## sapphire (alumina), Zr_Al, total magnetic moment 0 μB for q = +1 and 1 μB for q = 0
HISS + one-dimensional multiphonon theory with HSE06 coupling results
remark: the carrier changes its orbital on the way; from an extrapolated curve; other routes probably dominate; depends on where the coupling is taken; such values missed their lab check badly, and real capture can be far faster
direct multiphonon electron capture cross-section at 300 K, charge state +1: 2.6e-17 cm²

## wurtzite aluminum nitride (P63mc), Va_Al–Ga_Al complex, total magnetic moment 3 μB for q = 0 and 2 μB for q = -1
DD-r²SCAN + one-dimensional multiphonon theory with HSE06 coupling results
remark: the carrier changes its orbital on the way; from an extrapolated curve; other routes probably dominate; such values missed their lab check badly, and real capture can be far faster
hole trapping cross-section at 300 K, direct multiphonon mechanism, trap charge -1 before capture: 6.3e-23 cm²

## anatase TiO2 (I41/amd), Cr on Ti's site, net spin 1 μB at charge +3 and 2 μB at charge +2
HSE06 + one-dimensional multiphonon theory results
remark: the same atoms are lower as another defect; the spin is unsure; the carrier changes its orbital on the way; from an extrapolated curve; other routes probably dominate; such values missed their lab check badly, and real capture can be far faster
direct multiphonon electron capture cross-section at 300 K, charge state +3: 9.6e-23 cm²
direct multiphonon electron capture cross-section at 150 K, charge state +3: 1.8e-23 cm²
direct multiphonon electron capture cross-section at 450 K, charge state +3: 6.7e-22 cm²
direct multiphonon rate coefficient for electron capture at T = 300 K into the defect with initial charge q = +3: 1.2e-15 cm³/s
Ea of the electron capture cross section around 300 K, defect initially in charge state +3: 0.10 eV

## cubic Sc2O3 (Ia-3), F on O's site, net spin 0 μB at charge +1 and 1 μB at charge 0
HSE06 + one-dimensional multiphonon theory results
remark: from an extrapolated curve; other routes probably dominate; such values missed their lab check badly, and real capture can be far faster
direct multiphonon electron capture cross-section at 300 K, charge state +1: 2.3e-16 cm²
direct multiphonon electron capture cross-section at 150 K, charge state +1: 1.2e-16 cm²
direct multiphonon electron capture cross-section at 450 K, charge state +1: 3.7e-16 cm²
direct multiphonon rate coefficient for electron capture at T = 300 K into the defect with initial charge q = +1: 2.6e-09 cm³/s
Ea of the electron capture cross section around 300 K, defect initially in charge state +1: 0.03 eV